Al₃Ni (Pnma, no. 62), Al excess of 0.2 at.% | RPBE + dilute-defect thermodynamics (remark: the same calculation in r2SCAN missed its lab check on diffusion in compounds; a lower path may exist) | Ea = E_f + Em for diffusion along [010] mediated by Al antisite-vacancy pairs at 300 °C, effective value: 2.12 eV | Ea = E_f + Em for diffusion along [010] mediated by Ni antisite-vacancy pairs at 300 °C, effective value: 4.77 eV
Al₃Zr (I4/mmm, no. 139), Zr-rich by 0.2 at.%, D0_23 phase | r2SCAN + dilute-defect thermodynamics (remark: this method missed its lab check on diffusion in compounds; a lower path may exist) | Q_eff ⊥ c (300 °C, Al antisite-vacancy pair, formation + migration): 9.98 eV | in-plane (⟂ c) effective diffusion activation energy at 300 °C, divacancy mechanism, including formation and migration terms: 6.12 eV
CuAl (C2/m, no. 12), 0.2 at.% excess Cu, monoclinic angle β = 125° | RPBE + dilute-defect thermodynamics (remark: the same calculation in r2SCAN missed its lab check on diffusion in compounds; a lower path may exist) | Q_eff ∥ a (300 °C, Al antisite-vacancy pair, formation + migration): 2.42 eV | Q_eff ∥ a (300 °C, Cu antisite-vacancy pair, formation + migration): 1.92 eV
Ni₂Al₃ (P-3m1, no. 164), Ni excess of 0.2 at.% | r2SCAN + dilute-defect thermodynamics (remark: this method missed its lab check on diffusion in compounds; a lower path may exist) | Arrhenius activation energy of Dc for the Al antisite-vacancy pair at 300 °C, including defect formation and migration: 5.43 eV | Arrhenius activation energy of Dc for the Ni antisite-vacancy pair at 300 °C, including defect formation and migration: 5.48 eV | Q2V,eff (∥ c, 300 °C), E_f,2V + Em,2V: 4.99 eV | Q_eff (Ni interstitial, ∥ c, 300 °C), formation plus migration: 5.21 eV
Cu₃Al (Pmmn, no. 59), off-stoichiometric with 0.2 at% extra Cu, axes chosen so that a < b | r2SCAN + dilute-defect thermodynamics (remark: this method missed its lab check on diffusion in compounds; a lower path may exist) | Q_eff ∥ a (300 °C, Al antisite-vacancy pair, formation + migration): 2.65 eV | effective diffusion activation energy parallel to a at 300 °C, divacancy mechanism, including formation and migration terms: 3.17 eV
Ni₅Al₃ (Cmmm, no. 65), off-stoichiometric with 0.2 at% extra Al, axes chosen so that a < b | PBEsol + dilute-defect thermodynamics (remark: the same calculation in r2SCAN missed its lab check on diffusion in compounds; a lower path may exist) | Ea = E_f + Em for diffusion along [010] mediated by Al antisite-vacancy pairs at 300 °C, effective value: 3.04 eV | Q2V,eff (∥ b, 300 °C), E_f,2V + Em,2V: 4.01 eV | Q_eff for Al interstitial-mediated diffusion, ∥ b, 300 °C (E_f + Em): 5.19 eV
Pd₂Al₃ (P-3m1, no. 164), Al excess of 0.2 at.% | r2SCAN + dilute-defect thermodynamics (remark: this method missed its lab check on diffusion in compounds; a lower path may exist) | Q_eff ⊥ c (300 °C, Al antisite-vacancy pair, formation + migration): 2.50 eV | Q_eff ⊥ c (300 °C, Pd antisite-vacancy pair, formation + migration): 6.22 eV | in-plane (⟂ c) effective diffusion activation energy at 300 °C, divacancy mechanism, including formation and migration terms: 3.98 eV